First-principles data

r2SCAN with the gap of HSE06, with independent particles run on Mg4Nb2O9 [P-3c1] finished: film's extinction coefficient k at 633 nm = 0.00, film's refractive index n at 633 nm = 2.00
r2SCAN with the gap of HSE06, with independent particles run on BiInTeO₆ [P312] finished: film's extinction coefficient k at 633 nm = 0.00, film's refractive index n at 633 nm = 2.19
r2SCAN with the gap of HSE06, with independent particles run on MgZn₄Te₅ [I4̄] finished: film's extinction coefficient k at 633 nm = 0.00, film's refractive index n at 633 nm = 2.83
r2SCAN with the gap of HSE06, with independent particles run on TiGe₄O₁₀ [P1̄] finished: film's extinction coefficient k at 633 nm = 0.00, film's refractive index n at 633 nm = 2.06
r2SCAN with the gap of HSE06, with independent particles run on BiAuO₂ [P2₁/m] finished: film's extinction coefficient k at 633 nm = 0.00, film's refractive index n at 633 nm = 2.74
r2SCAN+rVV10 with the gap of HSE06, with independent particles run on CuMg₂AlSe₄ [I4̄2m] finished: film's extinction coefficient k at 633 nm = 0.00, film's refractive index n at 633 nm = 2.37
r2SCAN with the gap of HSE06, with independent particles run on dolomite-type BaTi(BO₃)₂ finished: film's extinction coefficient k at 633 nm = 0.00, film's refractive index n at 633 nm = 1.91
r2SCAN with the gap of HSE06, with independent particles run on 10H-ZnS [P6₃mc] finished: film's extinction coefficient k at 633 nm = 0.00, film's refractive index n at 633 nm = 2.36
r2SCAN with the gap of HSE06, with independent particles run on double perovskite Ba₂InTaO₆ finished: film's extinction coefficient k at 633 nm = 0.00, film's refractive index n at 633 nm = 2.05
r2SCAN with the gap of HSE06, with independent particles run on BaSrPb₂O₆ [Pmc2₁] finished: film's extinction coefficient k at 633 nm = 0.59, film's refractive index n at 633 nm = 2.74
r2SCAN with the gap of HSE06, with independent particles run on orthorhombic GeS₂ [Fdd2] finished: film's extinction coefficient k at 633 nm = 0.00, film's refractive index n at 633 nm = 2.36
r2SCAN with the gap of HSE06, with independent particles run on SrCaSn [Pnma] finished: film's extinction coefficient k at 633 nm = 2.82, film's refractive index n at 633 nm = 4.73